hydroxylated α-Al$_2$O$_3$(0001) surface with 15.3 bridging OH groups per nm², Br atom (in AlBr; bonded to Al) of the adsorbed product of the step O-H* + O-AlBr2* → (O)2AlBr* + HBr (earlier: AlBr3 monomer binds at O-H and loses Br as HBr), 0.73 nm⁻² coverage by PBEsol ΔSCF on r²SCAN+rVV10 geometries (remark: its lab check passed, but had no case like this; the product may have lower forms) => core-level Br 3d5/2 binding energy (from the vacuum level of the adsorbate-free surface, calibrated to one measured line) 73.27 eV
Ni(111) (clean surface), ordered monolayer of the phosphonic acid C12H11O3P (R-PO(OH)2 → RPO3H* + ½ H2, R = biphenyl-4-yl), 2-molecule cell, 3.85 molecules/nm² by BEEF-vdW on rev-vdW-DF2 geometries (remark: this kind of calculation missed its lab check; such changes were mostly too negative) => change in work function on coating -1.83 eV
ZrSi$_2$ in No. 63, Cl on Si's site near Si on Zr's site by RPBE (remark: not checked against measurements) => formation energy relative to that of off-center Cl on Zr's site -0.32 eV
CHOH on the (321) surface of molybdenum precovered with 6.3 bromine atoms per nm², 1.11 nm² surface supercell by optB88-vdW//rev-vdW-DF2 (remark: the same calculation in rev-vdW-DF2 missed its lab check on clean surfaces) => formation energy (against CH4(g), H2O(g) and H2(g)) 1.27 eV, change in adsorption energy from the clean surface (positive if weaker) 0.34 eV